Simulation summary

cubic BaSrOsH₆ in No. 216 / HSE06 hybrid DFT / longitudinal wave velocity of the polycrystalline aggregate: 3.804 km s⁻¹ / transverse sound velocity vt of the polycrystalline aggregate: 2.117 km s⁻¹ / elastic-constant Debye temperature TD: 295.6 K
cubic WAgNi₄ in No. 216 / EAM (force field) / longitudinal wave velocity of the polycrystalline aggregate: 4.817 km s⁻¹ / transverse sound velocity vt of the polycrystalline aggregate: 2.475 km s⁻¹ / elastic-constant Debye temperature TD: 352.2 K
monoclinic Na₃BiSb₂Te₆ in No. 12 / DFT (PBEsol) (remark: doubtful: it relaxed to a cell whose proportions differ from the given one's by over 8%) / longitudinal wave velocity of the polycrystalline aggregate: 3.069 km s⁻¹ / transverse sound velocity vt of the polycrystalline aggregate: 1.742 km s⁻¹ / elastic-constant Debye temperature TD: 183.0 K
Ta2WMo3 in Amm2 / DFT (PBEsol) / longitudinal wave velocity of the polycrystalline aggregate: 5.351 km s⁻¹ / transverse sound velocity vt of the polycrystalline aggregate: 2.786 km s⁻¹ / elastic-constant Debye temperature TD: 367.8 K
monoclinic ordered Sr₀.₅Ca₂.₅Ga₂As₄ in No. 5 / DFT (PBEsol) / longitudinal wave velocity of the polycrystalline aggregate: 4.422 km s⁻¹ / transverse sound velocity vt of the polycrystalline aggregate: 2.498 km s⁻¹ / elastic-constant Debye temperature TD: 286.2 K
NiRhAl3 in Cmcm / HSE06 hybrid DFT / longitudinal wave velocity of the polycrystalline aggregate: 6.120 km s⁻¹ / transverse sound velocity vt of the polycrystalline aggregate: 2.823 km s⁻¹ / elastic-constant Debye temperature TD: 401.1 K
cubic Ba₆ZrSe₈ in No. 225 / PET-OMAD-S (machine-learned potential) / longitudinal wave velocity of the polycrystalline aggregate: 3.682 km s⁻¹ / transverse sound velocity vt of the polycrystalline aggregate: 2.059 km s⁻¹ / elastic-constant Debye temperature TD: 207.3 K
tetragonal MgNiPdAl in No. 139 / DFT (PBEsol) / longitudinal wave velocity of the polycrystalline aggregate: 5.288 km s⁻¹ / transverse sound velocity vt of the polycrystalline aggregate: 2.595 km s⁻¹ / elastic-constant Debye temperature TD: 361.1 K
tetragonal Zr₈Pt₂AgAu in No. 139 / DFT (PBEsol) / longitudinal wave velocity of the polycrystalline aggregate: 4.571 km s⁻¹ / transverse sound velocity vt of the polycrystalline aggregate: 2.299 km s⁻¹ / elastic-constant Debye temperature TD: 282.8 K
W6RuCo in Pm-3 / PET-OMat-S (machine-learned potential) / longitudinal wave velocity of the polycrystalline aggregate: 4.991 km s⁻¹ / transverse sound velocity vt of the polycrystalline aggregate: 2.610 km s⁻¹ / elastic-constant Debye temperature TD: 349.7 K
orthorhombic PtCd₂ in No. 63 / DFT (PBEsol) / longitudinal wave velocity of the polycrystalline aggregate: 3.613 km s⁻¹ / transverse sound velocity vt of the polycrystalline aggregate: 1.599 km s⁻¹ / elastic-constant Debye temperature TD: 206.6 K
MgY3O in Pmmm / DFT (PBEsol) / longitudinal wave velocity of the polycrystalline aggregate: 4.963 km s⁻¹ / transverse sound velocity vt of the polycrystalline aggregate: 2.862 km s⁻¹ / elastic-constant Debye temperature TD: 335.5 K